DFT results

Crystal & Space group & Case & Theory & Remark & Result \\
\hline
ScFe$_2$In & Fm-3m, cubic & - & LDA & doubtful & minimum optical phonon frequency ω$_{min}$ at the Γ point (imaginary modes negative) 159.5 1/cm \\
Cd$_2$Be$_2$S$_3$Se & Amm2, orthorhombic & at 7.5 GPa & r2SCAN & - & minimum optical phonon frequency ω$_{min}$ at the Γ point (imaginary modes negative) 41.58 1/cm; average high-frequency dielectric constant 5.678; static refractive index n(0) averaged over directions 2.383 \\
HfZrSi2O8 & I-4 & -1.2% biaxial strain in the (001) plane & PBEsol & - & minimum optical phonon frequency ω$_{min}$ at the Γ point (imaginary modes negative) 170.6 1/cm; average lattice thermal conductivity at 300 K 13.86 W/mK; phonon thermal conductivity κ$_{ph}$ in the plane normal to c at 300 K 15.76 W/mK; κ$_L$ along the c axis at 300 K 10.07 W/mK; directionally averaged lattice thermal conductivity at 300 K without isotope scattering 14.00 W/mK \\
NaLiAgSb & F-43m, cubic & - & PET-MAD-S 1.6 (machine-learned potential) & - & minimum optical phonon frequency ω$_{min}$ at the Γ point (imaginary modes negative) 88.71 1/cm \\
Hf$_4$CoPd & P4/mmm, tetragonal & - & MACE-MPA-0 (machine-learned potential) & - & minimum optical phonon frequency ω$_{min}$ at the Γ point (imaginary modes negative) 51.58 1/cm \\
FeCuP & P4/nmm, tetragonal & - & HSE06 & - & minimum optical phonon frequency ω$_{min}$ at the Γ point (imaginary modes negative) 76.42 1/cm \\
ZrPd$_3$ & Pm-3m, cubic & on the lattice of TiPd3 & PET-OMat-S (machine-learned potential) & - & minimum optical phonon frequency ω$_{min}$ at the Γ point (imaginary modes negative) 161.1 1/cm \\
Au2GaAlO4 & Pnnm & - & PET-OMAD-S (machine-learned potential) & - & minimum optical phonon frequency ω$_{min}$ at the Γ point (imaginary modes negative) 59.31 1/cm; average lattice thermal conductivity at 300 K 21.54 W/mK; directionally averaged lattice thermal conductivity at 300 K without isotope scattering 21.64 W/mK \\
Zr3TiSi4 & Pm & - & PBEsol & - & minimum optical phonon frequency ω$_{min}$ at the Γ point (imaginary modes negative) 148.3 1/cm; EPC constant λ 0.142; 300 K electron mean free path 15.24 nm \\
Cs$_2$GeP$_2$ & Ibam, orthorhombic & -3.6% biaxial strain in the (100) plane, other dimensions held & PBEsol & - & minimum optical phonon frequency ω$_{min}$ at the Γ point (imaginary modes negative) 47.44 1/cm \\
Cu$_2$ZnSiS$_2$Te$_2$ & C2, monoclinic & +1.5% biaxial strain in the (001) plane & PBEsol & - & minimum optical phonon frequency ω$_{min}$ at the Γ point (imaginary modes negative) 65.43 1/cm \\
HfZrV$_2$Si$_2$ & I4mm, tetragonal & - & PBEsol & - & minimum optical phonon frequency ω$_{min}$ at the Γ point (imaginary modes negative) 132.2 1/cm \\
BaGaAlSe$_4$ & P4/nbm, tetragonal & +1.5% biaxial strain in the (001) plane, other dimensions held & MACE-MPA-0 (machine-learned potential) & - & minimum optical phonon frequency ω$_{min}$ at the Γ point (imaginary modes negative) 34.85 1/cm \\
Ba$_2$MgAu & P4/mmm, tetragonal & - & HSE06 & - & minimum optical phonon frequency ω$_{min}$ at the Γ point (imaginary modes negative) 47.72 1/cm \\
TaRuRhGa & F-43m, cubic & on the lattice of ZrRuRhGa & r2SCAN & - & minimum optical phonon frequency ω$_{min}$ at the Γ point (imaginary modes negative) 131.7 1/cm \\
SrBi2TiO6 & R3 & at 4 GPa & PBEsol & - & minimum optical phonon frequency ω$_{min}$ at the Γ point (imaginary modes negative) 98.37 1/cm; average high-frequency dielectric constant 6.449; static refractive index n(0) averaged over directions 2.540; birefringence n$_∥$ − n$_⊥$ relative to the optic axis -0.183 \\
Ga$_3$AlAs$_2$Sb$_2$ & Cmm2, orthorhombic & - & r2SCAN & - & minimum optical phonon frequency ω$_{min}$ at the Γ point (imaginary modes negative) 65.99 1/cm; average lattice thermal conductivity at 300 K 25.72 W/mK; directionally averaged lattice thermal conductivity at 300 K without isotope scattering 26.20 W/mK \\
Rb$_2$PdOSe & Imm2, orthorhombic & +3.6% shear strain between [010] and [001] & HSE06 & - & minimum optical phonon frequency ω$_{min}$ at the Γ point (imaginary modes negative) 46.16 1/cm \\
TiNbZn2 & P4/mmm & -1% uniaxial strain along [100] & r2SCAN & - & minimum optical phonon frequency ω$_{min}$ at the Γ point (imaginary modes negative) 153.4 1/cm \\
ZrAgAl2 & P4/mmm & - & LDA & - & minimum optical phonon frequency ω$_{min}$ at the Γ point (imaginary modes negative) 110.0 1/cm \\
MoSn$_2$S$_6$ & R-3, rhombohedral & - & r2SCAN+rVV10 & - & minimum optical phonon frequency ω$_{min}$ at the Γ point (imaginary modes negative) -95.37 1/cm \\
WRh$_2$Al$_3$ & P4/mmm, tetragonal & - & HSE06 & - & minimum optical phonon frequency ω$_{min}$ at the Γ point (imaginary modes negative) 106.5 1/cm \\
LiGeTaO$_5$ & C2/c, monoclinic & - & r2SCAN & - & minimum optical phonon frequency ω$_{min}$ at the Γ point (imaginary modes negative) -50.68 1/cm; average high-frequency dielectric constant 3.821; static refractive index n(0) averaged over directions 1.955 \\
B3 zinc monoxide & - & -2.4% uniaxial strain along [110], other dimensions held & Tersoff (force field) & - & minimum optical phonon frequency ω$_{min}$ at the Γ point (imaginary modes negative) 663.5 1/cm \\